First-principles data

According to ωB97X-D3(BJ), the transition state of the gas-phase ligand exchange Ru(acac)2(CO)2 + BH3 → RuH(acac)(CO)2 + BH2OC(CH3)(CHC(CH3)(O)) (singlet path, step 2 of 2; acac: acetylacetonate) has a r(Ru–O) of the scissile bond of 2.17 Å, a Mayer bond order of the Ru–O bond broken in the reaction of 0.20, a r(B–H) of the scissile bond of 2.12 Å, a Mayer bond order of the B–H bond broken in the reaction of 0.12, a Ru-H bond distance (bond that forms during the reaction) of 1.59 Å and a Mayer bond order of the Ru–H bond formed in the reaction of 0.81.
According to ωB97X-D3(BJ), the gas-phase ligand exchange Ru(acac)2(CO)2 + BH3 → RuH(acac)(CO)2 + BH2OC(CH3)(CHC(CH3)(O)) (acac: acetylacetonate) has a d(Ru-O) for the reacting bond of reactant 1 of 2.05 Å, a Mayer bond index for the Ru-O bond that reacts in the first reactant of 0.96, a first reactant's Hirshfeld charge on ruthenium of 0.45 e, a length of the reacting B–H bond in the second reactant of 1.20 Å, a MBO of the reacting B–H bond in reactant 2 of 0.98 and a boron partial charge in reactant 2 (Hirshfeld scheme) of 0.18 e.
According to ωB97X-D3(BJ), the reactant complex of the gas-phase protolysis Ru(acac)2(CO)2 + H2O2 → Ru(acac)(OOH)(CO)2 + Hacac (singlet; Hacac: acetylacetone (enol), acac: acetylacetonate) has a r(Ru–O) of the scissile bond of 2.05 Å, a Mayer bond order of the Ru–O bond broken in the reaction of 0.90, a r(H–O) of the scissile bond of 0.98 Å, a Mayer bond order of the H–O bond broken in the reaction of 0.95, a Ru-O bond distance (bond that forms during the reaction) of 3.79 Å and a Mayer bond order of the Ru–O bond formed in the reaction of 0.00.